DFT results

We ran RPBE on rescaled PBEsol geometries on decohesion at a (0001) layer of interstitial helium atoms in Co (P6₃/mmc, No. 194) (helium sheet concentration 4.78/nm², equivalent to 1 in every 4 primitive planar cells, neutral supercell, split at an interlayer distance of 1.98 Å) (remark: not checked against measurements) and found that its E_seg per He atom (bulk → relaxed cleavage surface, negative values weaken cohesion) is -4.92 eV, its relative change in relaxed cleavage energy compared with the pristine crystal is -94.6 % and its relaxed work of separation W_sep (both surfaces combined) is 0.204 J/m^2.